Simulation summary

PbGaO(BO₃) (space group Pnma, no. 62), calculated at 300 K; r2SCAN meta-GGA; cubic forces at classical thermal displacements percent of harmonic: 13; four phonon percent of heat carrying phonons scattering: 6; tunnelling percent of conductivity: 10
B4C (space group Cm), holes; r2SCAN + spin-orbit coupling; highest power factor over relaxation time (300 K): 13 ×10¹⁰ W/(m K² s); highest power factor over relaxation time (600 K): 39 ×10¹⁰ W/(m K² s); highest power factor over relaxation time (900 K): 68 ×10¹⁰ W/(m K² s)